Computed values

Within RPBE, host Si-O bond close to the interface of an amorphous SiO2 film on amorphous InGaZnO4 (0.4 Å into the amorphous InGaZnO4 from interface 1, total charge 0, reaction: Si-O + H2S → Si-SH + H-O) (remark: one path at one site in one model; not checked against measurements) is found to have an EIS relative to neutral site + H2S(g) of 2.20 eV, an ETS relative to neutral site + H2S(g) of 5.35 eV and an energy change from the isolated neutral site and gaseous H2S to the final state of 3.60 eV.